amorphous Si3N4 substrate covered with NH2 at 4.3 per nm² and NH at 4.3 per nm², etch step (*N)SiF3 + HF(g) + H2O(g) → *NH + H2O(g) + SiF4(g) (HF breaking the last Si-N back bond, with H2O as the proton's relay; once the site has reacted with 2 HF), at the Si atom initially coordinated to three F at 1.57, 1.58 and 1.59 Å and one N at 1.68 Å, breaking the 1.68 Å bond, 1.16 nm² supercell
functional: r²SCAN+rVV10
remark: its edge-sharing tetrahedra may be unusually reactive; one patch of a glass that a learned potential made; one site of one small amorphous model; the reference surface relaxed to a lower form; the surface is metastable, as it has a lower form
length of the newly formed N–H bond in the product: 1.03 Å